Simulation summary

trigonal Cu5S2Cl3(0001) surface (space group P3m1) by DFT (r2SCAN) => E_surf 0.04 J/m^2
trigonal Mg2Ta2V2O9 (space group P-3c1) by hybrid DFT (HSE06) => calculated band-gap energy 1.95 eV
SiCF8 (space group P-43m), (211) surface by r²SCAN+rVV10 => E_surf 0.08 J/m^2
cubic Ir4Zn3Al(310) surface (space group Im-3m) by DFT (r2SCAN) => E_surf 2.40 J/m^2
rhombohedral AgBe3AlO5 (space group R-3m) by DFT (r2SCAN) => bulk modulus 202 GPa
tetragonal Zn4PtO5 (space group P42/mmc) by DFT (r2SCAN) => bulk modulus 160 GPa
LiLu2AgMg8S12 (space group P1) by DFT (r2SCAN) => G 49 GPa, modulus of elasticity in tension 120 GPa
trigonal AlSiCN (space group P3m1) by HISS => calculated bandgap energy E_g from HISS 4.99 eV, calculated difference between the lowest direct and fundamental band gaps (E_dir − E_g) in HISS 1.18 eV